Calculated properties

Q: What does r2SCAN give for EuOs2P2 (I4/mmm)?
A: The volume is 17.6 Å³/atom.

Q: What does HSE06 give for CdGa7Al7PbAs16 (C2)?
A: The formation energy is -0.45 eV/atom.

Task: estimate the HSE06 result for ordered Mg0.25Cd0.25Zn0.5S (Pmm2).
Answer: calculated band gap 3.07 eV

Task: estimate the r2SCAN result for the (10-10) face of Pt2In3 (P-3m1).
Answer: surface energy 1.02 J/m2

Task: estimate the r2SCAN result for Nd3Y3Mg23 (R3m).
Answer: bulk modulus 42 GPa

Task: estimate the r2SCAN+rVV10 result for CaSnTe2 (Fd-3m).
Answer: net magnetic moment 0.00 μB/atom

Q: What does r2SCAN give for Mg15Ti16RuO48 (R3)?
A: The shear modulus is 94 GPa and the Young's modulus is 240 GPa.

Q: What does HSEsol give for Na2LiGe3SeS5 (P-1)?
A: The calculated least direct gap is 2.71 eV, the calculated band gap with spin-orbit coupling is 2.65 eV, the density is 2.98 g/cm³ and the energy above competing phases is 23 meV/atom.

Experimentally, Hg5In2Te8 (sphalerite superlattice) has a band gap of 0.7 eV (298 K).
Q: What does HSE06 give for Hg5In2Te8 (I-4m2)?
A: The calculated band gap is 0.81 eV.

Task: estimate the r2SCAN result for Nd2AlN3 (C2/c).
Answer: bulk modulus 145 GPa

Q: What does r2SCAN give for AgSnF6 (P-1)?
A: The density is 4.86 g/cm³, the energy above competing phases is -33 meV/atom and the cohesive energy is 3.60 eV/atom.

Q: What does r2SCAN+rVV10 give for Sr2MgCl6 (P-3)?
A: The energy above competing phases is 40 meV/atom.

Task: estimate the r2SCAN+rVV10 result for Zr4NbMo12SbO48 (P31m).
Answer: shear modulus 21 GPa and Young's modulus 53 GPa

Task: estimate the r2SCAN+rVV10 result for K2Hf4Ta2N9 (C2/m).
Answer: net magnetic moment 0.00 μB/atom

Task: estimate the HSE06 result for K4Li8Bi3Sb (Pm-3m).
Answer: volume 24.3 Å³/atom

Q: What does r2SCAN give for LuZr19Sb12N3Br (P312)?
A: The volume is 20.7 Å³/atom.